First-principles data

tetragonal ZrH2, (213) slab
functional: r²SCAN+rVV10
vacuum work function: 3.39 eV